Calculated properties

## Be3ZnTe4 (space group No. 121)
DD-RSH-CAM with spin-orbit coupling results
calculated difference between the lowest direct and fundamental band gaps (E_dir − Eg) in DD-RSH-CAM: 0.00 eV

## La3InTe6 (space group P21/m)
DD-RSH-CAM with spin-orbit coupling results
calculated difference between the lowest direct and fundamental band gaps (E_dir − Eg) in DD-RSH-CAM: 0.00 eV

## Ti3Sc4O12 (space group No. 2)
DD-RSH-CAM results
calculated difference between the lowest direct and fundamental band gaps (E_dir − Eg) in DD-RSH-CAM: 0.08 eV

## AuSiP (space group No. 160)
DD-RSH-CAM with spin-orbit coupling results
calculated difference between the lowest direct and fundamental band gaps (E_dir − Eg) in DD-RSH-CAM: 0.22 eV

## PtCaTeO6 (space group No. 149)
DD-RSH-CAM with spin-orbit coupling results
calculated difference between the lowest direct and fundamental band gaps (E_dir − Eg) in DD-RSH-CAM: 0.09 eV

## GaAgTe2 (space group No. 122)
DD-RSH-CAM with spin-orbit coupling results
calculated difference between the lowest direct and fundamental band gaps (E_dir − Eg) in DD-RSH-CAM: 0.00 eV

## Ba(ClO4)2 (space group Fddd)
DD-RSH-CAM with spin-orbit coupling results
calculated difference between the lowest direct and fundamental band gaps (E_dir − Eg) in DD-RSH-CAM: 0.00 eV

## Al2InN3 (space group No. 36)
DD-RSH-CAM with spin-orbit coupling results
calculated difference between the lowest direct and fundamental band gaps (E_dir − Eg) in DD-RSH-CAM: 0.00 eV

## chalcopyrite MgSiP2
DD-RSH-CAM results
calculated difference between the lowest direct and fundamental band gaps (E_dir − Eg) in DD-RSH-CAM: 0.00 eV

## Ca3AlN3 (space group P21/c)
DD-RSH-CAM results
calculated difference between the lowest direct and fundamental band gaps (E_dir − Eg) in DD-RSH-CAM: 0.13 eV

## spinel In2MgS4
DD-RSH-CAM with spin-orbit coupling results
calculated difference between the lowest direct and fundamental band gaps (E_dir − Eg) in DD-RSH-CAM: 0.00 eV

## diopside (MgCaSi2O6) (space group No. 15)
DD-RSH-CAM results
calculated difference between the lowest direct and fundamental band gaps (E_dir − Eg) in DD-RSH-CAM: 0.00 eV

## CaSiTeO6 (space group P312)
DD-RSH-CAM with spin-orbit coupling results
calculated difference between the lowest direct and fundamental band gaps (E_dir − Eg) in DD-RSH-CAM: 0.18 eV

## Sr4OF6 (space group P42/nmc)
DD-RSH-CAM with spin-orbit coupling results
calculated difference between the lowest direct and fundamental band gaps (E_dir − Eg) in DD-RSH-CAM: 0.00 eV

## zinc-blende BeSe (space group F-43m)
DD-RSH-CAM with spin-orbit coupling results
calculated difference between the lowest direct and fundamental band gaps (E_dir − Eg) in DD-RSH-CAM: 1.95 eV

## Al4Y2Ca2O11 (space group No. 8)
DD-RSH-CAM with spin-orbit coupling results
calculated difference between the lowest direct and fundamental band gaps (E_dir − Eg) in DD-RSH-CAM: 0.00 eV

## TaCu3Se2S2 (space group No. 35)
DD-RSH-CAM with spin-orbit coupling results
calculated difference between the lowest direct and fundamental band gaps (E_dir − Eg) in DD-RSH-CAM: 0.60 eV

## Zr2(PO4)2(SO4) (space group Pc)
DD-RSH-CAM with spin-orbit coupling results
calculated difference between the lowest direct and fundamental band gaps (E_dir − Eg) in DD-RSH-CAM: 0.00 eV

## Nb2TiUO10 (space group No. 70)
DD-RSH-CAM with spin-orbit coupling results
calculated difference between the lowest direct and fundamental band gaps (E_dir − Eg) in DD-RSH-CAM: 0.06 eV

## AlSmH6 (space group No. 166)
DD-RSH-CAM results
remark: 4f levels left out
calculated difference between the lowest direct and fundamental band gaps (E_dir − Eg) in DD-RSH-CAM: 0.66 eV

## MgAl2O4 (space group Imma)
DD-RSH-CAM results
calculated difference between the lowest direct and fundamental band gaps (E_dir − Eg) in DD-RSH-CAM: 0.00 eV

## Ca3VN3 (space group Cmcm)
DD-RSH-CAM results
calculated difference between the lowest direct and fundamental band gaps (E_dir − Eg) in DD-RSH-CAM: 0.00 eV

## Ti2Ca3O7 (space group No. 139)
DD-RSH-CAM results
calculated difference between the lowest direct and fundamental band gaps (E_dir − Eg) in DD-RSH-CAM: 0.51 eV

## wurtzite-derived Mg2PN3
DD-RSH-CAM results
calculated difference between the lowest direct and fundamental band gaps (E_dir − Eg) in DD-RSH-CAM: 0.85 eV

## Cu2SrGeSe4 (space group No. 40)
DD-RSH-CAM with spin-orbit coupling results
calculated difference between the lowest direct and fundamental band gaps (E_dir − Eg) in DD-RSH-CAM: 0.18 eV

## Ta4Sr5O15 (space group No. 164)
DD-RSH-CAM with spin-orbit coupling results
calculated difference between the lowest direct and fundamental band gaps (E_dir − Eg) in DD-RSH-CAM: 0.03 eV

## ordered Mg0.5Zn0.5Te (space group No. 115)
DD-RSH-CAM with spin-orbit coupling results
calculated difference between the lowest direct and fundamental band gaps (E_dir − Eg) in DD-RSH-CAM: 0.00 eV

## wurtzite MgSe (space group P63mc)
DD-RSH-CAM with spin-orbit coupling results
calculated difference between the lowest direct and fundamental band gaps (E_dir − Eg) in DD-RSH-CAM: 0.00 eV

## K2CdSnO4 (space group C2)
DD-RSH-CAM with spin-orbit coupling results
calculated difference between the lowest direct and fundamental band gaps (E_dir − Eg) in DD-RSH-CAM: 0.00 eV

## Na4SiO4 (space group P-1)
DD-RSH-CAM results
calculated difference between the lowest direct and fundamental band gaps (E_dir − Eg) in DD-RSH-CAM: 0.09 eV

## Ga3K (space group No. 119)
DD-RSH-CAM with spin-orbit coupling results
calculated difference between the lowest direct and fundamental band gaps (E_dir − Eg) in DD-RSH-CAM: 0.12 eV

## alpha-Mg2SiO4
DD-RSH-CAM results
calculated difference between the lowest direct and fundamental band gaps (E_dir − Eg) in DD-RSH-CAM: 0.00 eV